Relaxed structures from a DFT study of Al(C2H5)Cp adsorbed on Al/Cu-terminated θ-CuAl2(101)

They can include metastable forms and reference structures, such as a clean host or a free molecule. Learned potentials proposed many of the starting structures, and made any amorphous part.

A slab (Al49C7Cu24H10), relaxed in rev-vdW-DF2 with the first 30 atoms held:
90
Lattice="12.0884 0 0 -3.0221 11.6434 0 0 0 25" pbc="T T F"
Al 3.979 2.763 6
Al 10.023 2.763 6
Al 0.957 6.644 6
Al 7.001 6.644 6
Al -2.065 10.525 6
Al 3.979 10.525 6
Cu 0 1.254 6.348
Cu 6.044 1.254 6.348
Cu 3.022 5.135 6.348
Cu 9.066 5.135 6.348
Cu 0 9.016 6.348
Cu 6.044 9.016 6.348
Al 0.957 3.626 6.696
Al 7.001 3.626 6.696
Al 3.979 7.507 6.696
Al 10.023 7.507 6.696
Al 0.957 11.388 6.696
Al 7.001 11.388 6.696
Al 2.065 1.235 7.896
Al 8.11 1.235 7.896
Al -0.957 5.116 7.896
Al 5.088 5.116 7.896
Al 2.065 8.997 7.896
Al 8.11 8.997 7.896
Cu 3.022 3.607 8.244
Cu 9.066 3.607 8.244
Cu 0 7.488 8.244
Cu 6.044 7.488 8.244
Cu 3.022 11.369 8.244
Cu 9.066 11.369 8.244
Al 5.072 2.089 8.588
Al 11.119 2.097 8.571
Al 2.045 5.96 8.588
Al 8.083 5.958 8.576
Al -0.99 9.841 8.586
Al 5.056 9.824 8.585
Al 10.043 7.428 9.713
Al 0.959 11.325 9.745
Al 6.986 11.357 9.691
Al 0.975 3.568 9.758
Al 7.016 3.579 9.751
Al 3.99 7.434 9.765
Cu 3.014 2.039 10.141
Cu 9.043 2.056 10.13
Cu -0.011 5.909 10.15
Cu 2.993 9.795 10.138
Cu 6.031 5.917 10.152
Cu 9.03 9.823 10.185
Al 0.982 0.495 10.497
Al 6.989 0.501 10.47
Al 3.998 4.364 10.504
Al 10.028 4.372 10.507
Al 0.985 8.218 10.498
Al 6.998 8.249 10.53
Al 11.109 1.993 11.595
Al 8.064 5.856 11.647
Al -0.973 9.738 11.579
Al 5.023 9.742 11.605
Al 5.034 1.989 11.655
Al 2.024 5.857 11.657
Cu 9.096 0.439 11.945
Cu 9.117 8.138 11.943
Cu 3.049 0.413 12.027
Cu 0.023 4.288 12.038
Cu 6.072 4.294 12.045
Cu 3.049 8.178 12.045
Al 1.678 2.509 12.334
Al 7.703 2.493 12.323
Al -1.359 6.362 12.344
Al 4.675 6.371 12.348
Al 1.636 10.239 12.32
Al 7.722 10.354 12.343
Al 8.343 0.139 14.104
H -2.202 11.164 14.142
H 8.436 8.874 14.439
H 5.841 0.116 14.463
C 8.076 9.891 14.608
C 8.883 11.086 14.565
C 11.198 0.472 15.177
C 3.66 11.631 15.171
H 11.524 1.506 15.27
C 6.879 10.204 15.305
H 3.449 9.461 15.409
H 6.117 9.486 15.607
C 6.929 11.592 15.642
H 6.649 0.894 15.808
C 3.441 10.375 16.025
H 9.299 0.438 16.371
H 2.472 10.404 16.549
H 4.218 10.261 16.798

A slab (Al49C7Cu24H10), relaxed in rev-vdW-DF2 with the first 30 atoms held:
90
Lattice="12.0884 0 0 -3.0221 11.6434 0 0 0 25" pbc="T T F"
Al 3.979 2.763 6
Al 10.023 2.763 6
Al 0.957 6.644 6
Al 7.001 6.644 6
Al -2.065 10.525 6
Al 3.979 10.525 6
Cu 0 1.254 6.348
Cu 6.044 1.254 6.348
Cu 3.022 5.135 6.348
Cu 9.066 5.135 6.348
Cu 0 9.016 6.348
Cu 6.044 9.016 6.348
Al 0.957 3.626 6.696
Al 7.001 3.626 6.696
Al 3.979 7.507 6.696
Al 10.023 7.507 6.696
Al 0.957 11.388 6.696
Al 7.001 11.388 6.696
Al 2.065 1.235 7.896
Al 8.11 1.235 7.896
Al -0.957 5.116 7.896
Al 5.088 5.116 7.896
Al 2.065 8.997 7.896
Al 8.11 8.997 7.896
Cu 3.022 3.607 8.244
Cu 9.066 3.607 8.244
Cu 0 7.488 8.244
Cu 6.044 7.488 8.244
Cu 3.022 11.369 8.244
Cu 9.066 11.369 8.244
Al 5.075 2.075 8.597
Al 11.088 2.078 8.592
Al 2.043 5.968 8.582
Al 8.097 5.979 8.563
Al -0.975 9.844 8.591
Al 5.056 9.837 8.572
Al 0.963 3.558 9.749
Al 6.998 3.608 9.729
Al 7.018 11.307 9.703
Al 10.044 7.446 9.757
Al 3.992 7.453 9.751
Al 0.968 11.316 9.767
Cu 2.997 2.034 10.14
Cu -0.005 5.914 10.141
Cu 6.016 5.929 10.128
Cu 3.002 9.791 10.15
Cu 9.054 9.79 10.144
Cu 9.012 2.066 10.205
Al 0.985 0.462 10.499
Al 6.996 0.466 10.508
Al 3.988 4.367 10.48
Al 10.059 4.363 10.49
Al 0.964 8.244 10.502
Al 7.008 8.245 10.505
Al 8.108 5.875 11.532
Al 5.015 1.993 11.61
Al 11.113 1.968 11.585
Al 5.043 9.722 11.634
Al 1.994 5.854 11.652
Al -1.004 9.746 11.659
Cu 9.12 0.356 11.928
Cu 3.046 0.414 12.04
Cu 0.02 4.281 12.033
Cu 6.07 4.335 12.03
Cu 3.031 8.171 12.037
Cu 9.101 8.17 12.034
Al 1.659 2.492 12.341
Al 7.612 2.487 12.337
Al 4.593 6.322 12.325
Al -1.349 6.372 12.343
Al 1.646 10.249 12.348
Al 7.717 10.245 12.339
Al 6.845 5.264 14.065
H 7.937 0.831 14.308
H 6.632 7.764 14.333
H 9.848 2.762 14.363
C 7.78 1.878 14.576
C 8.816 2.864 14.699
C 6.787 6.971 15.088
C 6.617 2.385 15.216
H 5.66 1.872 15.294
C 8.288 3.971 15.377
H 8.918 7.37 15.419
C 6.908 3.668 15.707
H 8.867 4.824 15.731
H 5.851 6.95 15.68
C 7.973 7.344 15.987
H 6.269 4.253 16.371
H 7.843 8.341 16.438
H 8.102 6.634 16.819

A slab (Al49C7Cu24H10), relaxed in rev-vdW-DF2 with the first 30 atoms held:
90
Lattice="12.0884 0 0 -3.0221 11.6434 0 0 0 25" pbc="T T F"
Al 3.979 2.763 6
Al 10.023 2.763 6
Al 0.957 6.644 6
Al 7.001 6.644 6
Al -2.065 10.525 6
Al 3.979 10.525 6
Cu 0 1.254 6.348
Cu 6.044 1.254 6.348
Cu 3.022 5.135 6.348
Cu 9.066 5.135 6.348
Cu 0 9.016 6.348
Cu 6.044 9.016 6.348
Al 0.957 3.626 6.696
Al 7.001 3.626 6.696
Al 3.979 7.507 6.696
Al 10.023 7.507 6.696
Al 0.957 11.388 6.696
Al 7.001 11.388 6.696
Al 2.065 1.235 7.896
Al 8.11 1.235 7.896
Al -0.957 5.116 7.896
Al 5.088 5.116 7.896
Al 2.065 8.997 7.896
Al 8.11 8.997 7.896
Cu 3.022 3.607 8.244
Cu 9.066 3.607 8.244
Cu 0 7.488 8.244
Cu 6.044 7.488 8.244
Cu 3.022 11.369 8.244
Cu 9.066 11.369 8.244
Al 5.075 2.098 8.563
Al 11.11 2.087 8.583
Al 2.034 5.956 8.572
Al 8.092 5.963 8.591
Al -0.969 9.837 8.596
Al 5.044 9.84 8.592
Al 3.996 7.427 9.704
Al 7.007 11.321 9.75
Al 0.953 11.369 9.729
Al 0.97 3.572 9.751
Al 7.022 3.565 9.757
Al 10.035 7.435 9.766
Cu 2.994 2.048 10.128
Cu 9.061 2.033 10.142
Cu -0.02 5.91 10.15
Cu 6.032 5.91 10.143
Cu 9.04 9.796 10.14
Cu 2.968 9.829 10.206
Al 0.966 0.486 10.479
Al 7.038 0.482 10.489
Al 3.986 4.365 10.505
Al 10.031 4.362 10.502
Al 0.953 8.228 10.508
Al 7.028 8.225 10.5
Al 5.087 1.995 11.53
Al 2.021 5.843 11.635
Al 5.068 9.732 11.587
Al -1.029 9.755 11.607
Al 11.061 1.973 11.653
Al 8.062 5.865 11.658
Cu 3.075 8.12 11.93
Cu 9.086 0.401 12.034
Cu 3.049 0.453 12.027
Cu 0.01 4.29 12.038
Cu 6.079 4.291 12.032
Cu 9.09 8.176 12.04
Al 1.573 2.44 12.327
Al 7.717 2.491 12.343
Al -1.376 6.368 12.348
Al 4.695 6.366 12.339
Al 1.566 10.247 12.341
Al 7.703 10.254 12.341
Al 3.822 1.377 14.063
H 3.637 3.88 14.322
H 1.802 8.568 14.312
H 3.763 10.446 14.382
C 1.672 9.617 14.588
C 2.731 10.578 14.707
C 3.794 3.089 15.079
C 0.52 10.155 15.219
H -0.449 9.666 15.295
C 5.25 0.058 15.379
H 5.933 3.466 15.38
H 5.848 0.899 15.729
H 2.865 3.08 15.684
C 0.842 11.433 15.706
C 4.996 3.454 15.96
H 3.238 0.392 16.368
H 4.883 4.455 16.407
H 5.128 2.746 16.794

A slab (Al49C7Cu24H10), relaxed in rev-vdW-DF2 with the first 30 atoms held:
90
Lattice="12.0884 0 0 -3.0221 11.6434 0 0 0 25" pbc="T T F"
Al 3.979 2.763 6
Al 10.023 2.763 6
Al 0.957 6.644 6
Al 7.001 6.644 6
Al -2.065 10.525 6
Al 3.979 10.525 6
Cu 0 1.254 6.348
Cu 6.044 1.254 6.348
Cu 3.022 5.135 6.348
Cu 9.066 5.135 6.348
Cu 0 9.016 6.348
Cu 6.044 9.016 6.348
Al 0.957 3.626 6.696
Al 7.001 3.626 6.696
Al 3.979 7.507 6.696
Al 10.023 7.507 6.696
Al 0.957 11.388 6.696
Al 7.001 11.388 6.696
Al 2.065 1.235 7.896
Al 8.11 1.235 7.896
Al -0.957 5.116 7.896
Al 5.088 5.116 7.896
Al 2.065 8.997 7.896
Al 8.11 8.997 7.896
Cu 3.022 3.607 8.244
Cu 9.066 3.607 8.244
Cu 0 7.488 8.244
Cu 6.044 7.488 8.244
Cu 3.022 11.369 8.244
Cu 9.066 11.369 8.244
Al 5.06 2.076 8.576
Al 11.111 2.079 8.588
Al 2.034 5.942 8.585
Al 8.075 5.959 8.585
Al -0.972 9.852 8.588
Al 5.074 9.858 8.572
Al 7.022 3.546 9.711
Al 10.024 7.444 9.743
Al 3.964 7.477 9.69
Al 0.968 3.551 9.764
Al 0.973 11.34 9.753
Al 7.019 11.33 9.757
Cu 9.055 2.027 10.15
Cu -0.029 5.913 10.138
Cu 2.998 9.819 10.132
Cu 9.058 9.8 10.14
Cu 3.009 2.035 10.152
Cu 6.007 5.941 10.186
Al 0.977 0.482 10.503
Al 7.006 0.49 10.507
Al 10.05 4.336 10.497
Al 3.978 4.365 10.529
Al 0.945 8.263 10.47
Al 7.025 8.257 10.497
Al 5.041 1.973 11.648
Al 2.002 5.858 11.602
Al 8.093 5.857 11.577
Al 5.065 9.755 11.596
Al 11.09 1.974 11.657
Al -1.011 9.749 11.655
Cu 6.097 4.253 11.941
Cu 3.053 8.2 11.944
Cu 3.05 0.411 12.046
Cu 9.09 0.406 12.038
Cu 0.026 4.296 12.043
Cu 9.093 8.175 12.026
Al 1.653 2.489 12.348
Al 7.708 2.478 12.345
Al -1.389 6.355 12.316
Al 4.699 6.47 12.339
Al 1.653 10.248 12.329
Al 7.723 10.273 12.333
Al 2.286 7.88 14.095
H 6.871 7.398 14.156
H 5.53 5.038 14.408
H -0.218 7.799 14.46
C 5.115 6.035 14.576
C 5.871 7.266 14.573
C 0.629 7.663 15.158
C 5.112 8.247 15.2
H 0.467 5.481 15.313
C 3.899 6.278 15.27
H 5.392 9.292 15.323
H 3.164 5.521 15.539
C 3.882 7.657 15.636
H 0.581 8.542 15.83
C 0.445 6.37 15.964
H 3.207 8.094 16.378
H -0.521 6.357 16.495
H 1.23 6.243 16.727

A slab (Al49C7Cu24H10), relaxed in rev-vdW-DF2 with the first 30 atoms held:
90
Lattice="12.0884 0 0 -3.0221 11.6434 0 0 0 25" pbc="T T F"
Al 3.979 2.763 6
Al 10.023 2.763 6
Al 0.957 6.644 6
Al 7.001 6.644 6
Al -2.065 10.525 6
Al 3.979 10.525 6
Cu 0 1.254 6.348
Cu 6.044 1.254 6.348
Cu 3.022 5.135 6.348
Cu 9.066 5.135 6.348
Cu 0 9.016 6.348
Cu 6.044 9.016 6.348
Al 0.957 3.626 6.696
Al 7.001 3.626 6.696
Al 3.979 7.507 6.696
Al 10.023 7.507 6.696
Al 0.957 11.388 6.696
Al 7.001 11.388 6.696
Al 2.065 1.235 7.896
Al 8.11 1.235 7.896
Al -0.957 5.116 7.896
Al 5.088 5.116 7.896
Al 2.065 8.997 7.896
Al 8.11 8.997 7.896
Cu 3.022 3.607 8.244
Cu 9.066 3.607 8.244
Cu 0 7.488 8.244
Cu 6.044 7.488 8.244
Cu 3.022 11.369 8.244
Cu 9.066 11.369 8.244
Al 5.074 2.075 8.595
Al 11.087 2.078 8.592
Al 2.043 5.968 8.583
Al 8.097 5.979 8.563
Al -0.975 9.845 8.591
Al 5.056 9.837 8.572
Al 6.997 3.607 9.728
Al 7.018 11.308 9.704
Al 0.962 3.558 9.75
Al 10.044 7.445 9.757
Al 3.992 7.452 9.751
Al 0.968 11.316 9.766
Cu 2.995 2.034 10.14
Cu -0.005 5.914 10.142
Cu 6.016 5.929 10.128
Cu 3.002 9.79 10.15
Cu 9.054 9.791 10.144
Cu 9.011 2.067 10.206
Al 0.983 0.463 10.5
Al 6.997 0.465 10.507
Al 3.987 4.367 10.479
Al 10.059 4.363 10.49
Al 0.964 8.243 10.502
Al 7.008 8.246 10.505
Al 8.107 5.875 11.532
Al 5.013 1.992 11.606
Al 11.111 1.97 11.589
Al 5.043 9.723 11.633
Al 1.994 5.854 11.653
Al -1.004 9.746 11.658
Cu 9.119 0.358 11.929
Cu 3.045 0.414 12.04
Cu 0.019 4.282 12.034
Cu 6.069 4.332 12.026
Cu 3.032 8.17 12.038
Cu 9.101 8.171 12.033
Al 1.658 2.492 12.341
Al 7.605 2.48 12.341
Al 4.595 6.321 12.326
Al -1.351 6.371 12.344
Al 1.646 10.249 12.347
Al 7.716 10.246 12.339
Al 6.838 5.247 14.068
H 7.854 0.793 14.306
H 6.653 7.75 14.335
H 9.793 2.692 14.4
C 7.709 1.841 14.582
C 8.758 2.811 14.718
C 6.809 6.956 15.091
C 6.546 2.363 15.207
H 5.581 1.864 15.271
C 8.237 3.925 15.393
H 8.949 7.324 15.399
C 6.85 3.641 15.704
H 5.879 6.947 15.693
H 8.825 4.767 15.758
C 8.009 7.319 15.975
H 6.21 4.235 16.36
H 7.898 8.322 16.418
H 8.133 6.614 16.812
